DFT results

Compound, Space group, System, Method, Computed electronic band gap [eV]
antiperovskite SnCa3O, -, (110) in-plane biaxial strain of +0.75%, optPBE-vdW, 0.00
TaPdAl, I4mm, -, rev-vdW-DF2, 0.00